DFT results

With DFT-r2SCAN, we obtain for Fe (Fm-3m) (ε_[111] = +1%, uniaxial) (remark: doubtful) a maximum atom-resolved spin moment of 2.940 Bohr magnetons, an energy difference ΔE with respect to the unstrained lattice of 0.983 meV/atom and an applied uniaxial stress (σ > 0 for tension) of 1.989 GPa. In experiments on unstrained Fe (γ (fcc), Fm-3m), the ordered moment is 0.7 μB (for Fe, approximate, metastable γ-Fe at low temperature).
Calculations on MgZrSi2O7 (C2) with DFT-PBEsol yield a computed lowest direct band-gap energy E_dir of 4.562 eV.
Calculations on AuIn (P2_1/m) with DFT-PBEsol yield an a of 3.621 Å, a b lattice parameter of 4.272 Å, a lattice constant c of 5.599 Å, a crystallographic density Dx of 12.63 g cm⁻³, an average nearest-neighbor distance of 2.792 Å and a β (conventional cell) of 108.9 degrees.
Calculations on HfPdNiGa (F-43m) with DFT-HSE06 yield a formation energy per atom of -0.70 eV per atom.
Calculations on MoIr7 (P-6m2) (in the MoCo7 lattice) with PET-OMat-S (machine-learned potential) yield a compression modulus of 1090 GPa.
With DFT-r2SCAN, we obtain for Ta2GaC MAX phase (P63/mmc) (+1% biaxial strain in the (0001) plane) an out-of-plane strain ε⊥ for the (0001) orientation of -1.033 %.
Calculations on In7P5Sb2 (R3m) with SevenNet-0 (machine-learned potential) (remark: without LO-TO splitting) yield a highest optical phonon frequency at Γ of 311 cm⁻¹.
With DFT-HSE06, we obtain for CoNiAs (P-62m) a computed energy gap of 0.00 eV.
With SevenNet-0 (machine-learned potential), we obtain for BaSrCuO2F2 (Cmcm) a lowest q = 0 optical phonon frequency ν_opt (minus sign if imaginary) of 91.93 cm⁻¹.
With r2SCANh, we obtain for CSe2 (Cmce) a computed energy gap of 2.57 eV.
Calculations on MgLa3Fe (Pm-3m) with WC yield a volume per atom of 29.2 Å³/atom.
Calculations on Sc4GeSe3 (P2/c) (-1% biaxial strain parallel to (001)) with DFT-PBEsol yield a density of states within about 0.4 eV of the Fermi energy of 0.406 states/eV per atom, an energy difference ΔE with respect to the unstrained lattice of 1.820 meV/atom and an average in-plane stress (σxx + σyy)/2 (tensile > 0) of -1.365 GPa.
Calculations on Pd5Ni2Sb (I4/mmm) with PET-OMat-S (machine-learned potential) yield a formation energy per atom of -0.17 eV per atom.
Calculations on OsIn2 (Fddd) with DFT-PBEsol (remark: doubtful: the gap is so narrow that the bands may be crossed or inverted) yield a computed lowest direct band-gap energy E_dir of 0.680 eV.
Calculations on CrNbO3 (R-3c) with DFT-r2SCAN yield a total magnetic moment per atom of 1.00 μ_B/atom.
With DFT-r2SCAN, we obtain for Mg2SnCdSe4 (C2/m) (+0.75% biaxial strain parallel to (010)) an energy difference ΔE with respect to the unstrained lattice of 0.859 meV/atom and an average in-plane stress (σxx + σyy)/2 (tensile > 0) of 0.864 GPa.
With HISS, we obtain for NbCr3Al2C2 (P3m1) (-3% biaxial strain in the (0001) plane, other dimensions held) an energy difference ΔE with respect to the unstrained lattice of 37.26 meV/atom and an average in-plane stress (σxx + σyy)/2 (tensile > 0) of -18.21 GPa.
With BEEF-vdW, we obtain for FeOBr (P2/c) a total magnetic moment per atom of 0.00 μ_B/atom.
With optB86b-vdW, we obtain for LuNiGa5 (P4/mmm) a density of states within about 0.2 eV of the Fermi energy of 0.380 states/eV per atom.
Calculations on Cs2MgCdAg2S4 (C222) with AM05 (remark: doubtful: it includes the strain energy of another functional's geometry) yield a formation energy per atom of -0.90 eV per atom.
With HSEsol, we obtain for AlB7P6As2 (P3m1) a computed energy gap of 0.00 eV.
Calculations on GaAl4Sb2As3 (I-4m2) with DFT-r2SCAN yield a polycrystalline shear wave velocity of 3.062 km s⁻¹ and a θD from the mean sound velocity of 344.9 K.
Calculations on BaHfBi2O8 (C2/m) with DFT-PBEsol yield a volume per atom of 15.7 Å³/atom.
Calculations on PtPdNiGa (Pmmm) with MACE-MPA-0 (machine-learned potential) yield a volume per atom of 14.0 Å³/atom.